{"compound": "Hf5IrZn4 intermetallic", "space_group": "P4/mmm", "method": "r2SCAN", "average Bader volume of Hf [Å³]": 15.6, "average Bader volume of Ir [Å³]": 23.6, "average Bader volume of Zn [Å³]": 18.5}
{"compound": "RbNi(CN)2Br", "space_group": "I4/mmm", "method": "r2SCAN", "average Bader volume of Rb [Å³]": 31.2, "average Bader volume of Ni [Å³]": 10.0, "average Bader volume of C [Å³]": 11.4, "average Bader volume of N [Å³]": 19.9, "average Bader volume of Br [Å³]": 38.8}
{"compound": "calcium silver silicide (Ca6Ag5Si)", "space_group": "Cmmm", "method": "r2SCAN", "average Bader volume of Ca [Å³]": 14.8, "average Bader volume of Ag [Å³]": 33.7, "average Bader volume of Si [Å³]": 37.8}
{"compound": "CaCoAuP", "space_group": "P4/nmm", "method": "r2SCAN", "average Bader volume of Ca [Å³]": 13.4, "average Bader volume of Co [Å³]": 11.8, "average Bader volume of Au [Å³]": 25.2, "average Bader volume of P [Å³]": 21.9}
{"compound": "Mg2Pt9Zn intermetallic", "space_group": "P4/mmm", "method": "r2SCAN", "average Bader volume of Mg [Å³]": 4.9, "average Bader volume of Pt [Å³]": 17.9, "average Bader volume of Zn [Å³]": 9.7}
{"compound": "LaZnGa6 intermetallic", "space_group": "P4/mmm", "method": "r2SCAN", "average Bader volume of La [Å³]": 23.4, "average Bader volume of Zn [Å³]": 15.6, "average Bader volume of Ga [Å³]": 19.4}
{"compound": "magnesium scandium titanium sulfide (MgScTiS4)", "space_group": "Imma", "method": "r2SCAN", "average Bader volume of Mg [Å³]": 6.4, "average Bader volume of Sc [Å³]": 10.0, "average Bader volume of Ti [Å³]": 9.9, "average Bader volume of S [Å³]": 29.8}
{"compound": "FeRh6Cu", "space_group": "P4/mmm", "method": "r2SCAN", "average Bader volume of Fe [Å³]": 9.7, "average Bader volume of Rh [Å³]": 14.5, "average Bader volume of Cu [Å³]": 10.4}
{"compound": "CaAu3Al2 intermetallic", "space_group": "Pnma", "method": "r2SCAN", "average Bader volume of Ca [Å³]": 14.9, "average Bader volume of Au [Å³]": 30.2, "average Bader volume of Al [Å³]": 7.3}
{"compound": "ordered GaAs0.75P0.25", "space_group": "P-43m", "method": "r2SCAN", "average Bader volume of Ga [Å³]": 16.2, "average Bader volume of As [Å³]": 28.4, "average Bader volume of P [Å³]": 26.8}
{"compound": "Sr2RuGa2 intermetallic", "space_group": "C2/m", "method": "r2SCAN", "average Bader volume of Sr [Å³]": 21.6, "average Bader volume of Ru [Å³]": 27.1, "average Bader volume of Ga [Å³]": 29.4}
{"compound": "CaBr2·2H2O", "space_group": "C2/m", "method": "r²SCAN+rVV10", "average Bader volume of Ca [Å³]": 13.0, "average Bader volume of O [Å³]": 21.1, "average Bader volume of H [Å³]": 2.4, "average Bader volume of Br [Å³]": 41.4}
{"compound": "MgPt3Ga2 intermetallic", "space_group": "P6/mmm", "method": "r2SCAN", "average Bader volume of Mg [Å³]": 7.7, "average Bader volume of Pt [Å³]": 23.9, "average Bader volume of Ga [Å³]": 13.7}
{"compound": "LiRh4In3 intermetallic", "space_group": "I4/mmm", "method": "r2SCAN", "average Bader volume of Li [Å³]": 3.2, "average Bader volume of Rh [Å³]": 19.2, "average Bader volume of In [Å³]": 15.0}
{"compound": "cesium silver plutonium chloride (Cs3Ag2PuCl8)", "space_group": "C2/m", "method": "r²SCAN+U", "average Bader volume of Cs [Å³]": 41.5, "average Bader volume of Ag [Å³]": 26.0, "average Bader volume of Pu [Å³]": 20.0, "average Bader volume of Cl [Å³]": 35.9}
{"compound": "Ti4Nb4Mo3 intermetallic", "space_group": "C2/m", "method": "r2SCAN", "average Bader volume of Ti [Å³]": 12.1, "average Bader volume of Nb [Å³]": 18.8, "average Bader volume of Mo [Å³]": 20.6}